r²SCAN+rVV10 predicts that W3MoTe2Se6 (space group R3m) has a magnetization M of 0.00 μ_B/atom.

r2SCAN meta-GGA gives TaV2P6 (space group No. 12) a magnetization M of 0.00 μ_B/atom.

r²SCAN+U+rVV10 predicts that Sr2CoO2I2 (space group No. 139) has a magnetization M of 0.00 μ_B/atom.

r²SCAN+rVV10 gives PbHfO3 (lead hafnium oxide) (space group No. 161) a magnetization M of 0.00 μ_B/atom.

HSE06+D3 gives zinc-blende cuprous hydride a magnetization M of 0.00 μ_B/atom.

DFT (PBEsol) predicts that Na7Au9S8 (space group C2) has a magnetization M of 0.00 μ_B/atom.

r2SCAN meta-GGA gives Li2YZr2N4 (space group No. 166) a magnetization M of 0.00 μ_B/atom.

r2SCAN meta-GGA predicts that Cu2AlTe2I (space group I-4m2) has a magnetization M of 0.00 μ_B/atom.